Ca₃HfNb₃N₈ [R-3m, #166]; DFT (r2SCAN); unscreened Drude plasma frequency ħω_p 3.03 eV; smallest eigenvalue of the unscreened plasma frequency tensor 2.72 eV; energy of the lowest-lying plasmon 1.02 eV; energy width of the transparent range above the plasmon 0.10 eV; solar absorptivity of the opaque material 68 %; visible light transmittance of a 10 nm film 54 %
SrIrIn₂Ga₂ [Pmma, #51]; DFT (r2SCAN); unscreened Drude plasma frequency ħω_p 3.45 eV; smallest eigenvalue of the unscreened plasma frequency tensor 3.01 eV; energy of the lowest-lying plasmon 13.17 eV; solar absorptivity of the opaque material 46 %; visible light transmittance of a 10 nm film 14 %; width of the hyperbolic frequency range 0.00 eV
Zr₅NbC₆ [C2/m, #12]; DFT (r2SCAN); unscreened Drude plasma frequency ħω_p 4.35 eV; smallest eigenvalue of the unscreened plasma frequency tensor 4.24 eV; energy of the lowest-lying plasmon 16.31 eV; solar absorptivity of the opaque material 55 %; visible light transmittance of a 10 nm film 32 %; width of the hyperbolic frequency range 0.00 eV
ScFe3Ge2 [P6/mmm]; DFT (r2SCAN); unscreened Drude plasma frequency ħω_p 1.62 eV; smallest eigenvalue of the unscreened plasma frequency tensor 1.44 eV; energy of the lowest-lying plasmon 17.46 eV; localized surface plasmon resonance quality factor −ε1/ε2 at 633 nm 0.04; solar absorptivity of the opaque material 44 %; visible light transmittance of a 10 nm film 24 %
In₈Se [I4/mmm, #139]; DFT (r2SCAN); unscreened Drude plasma frequency ħω_p 5.85 eV; smallest eigenvalue of the unscreened plasma frequency tensor 5.52 eV; energy of the lowest-lying plasmon 11.67 eV; localized surface plasmon resonance quality factor −ε1/ε2 at 633 nm 1.2; solar absorptivity of the opaque material 19 %; visible light transmittance of a 10 nm film 16 %
ScZrCo₂ [Fm-3m, #225]; DFT (r2SCAN); unscreened Drude plasma frequency ħω_p 4.59 eV; energy of the lowest-lying plasmon 14.31 eV; solar absorptivity of the opaque material 50 %; visible light transmittance of a 10 nm film 23 %; mean ε2 over 800–2500 nm (interband only, no Drude term) 11
Co2RuGa4 [I4/mmm]; DFT (r2SCAN); unscreened Drude plasma frequency ħω_p 3.85 eV; smallest eigenvalue of the unscreened plasma frequency tensor 3.57 eV; energy of the lowest-lying plasmon 17.91 eV; localized surface plasmon resonance quality factor −ε1/ε2 at 633 nm 0.41; solar absorptivity of the opaque material 42 %; visible light transmittance of a 10 nm film 33 %
Sr3Au5 [Cmcm]; DFT (r2SCAN); unscreened Drude plasma frequency ħω_p 3.15 eV; smallest eigenvalue of the unscreened plasma frequency tensor 2.56 eV; localized surface plasmon resonance quality factor −ε1/ε2 at 633 nm 0.05; solar absorptivity of the opaque material 45 %; visible light transmittance of a 10 nm film 36 %; width of the hyperbolic frequency range 0.00 eV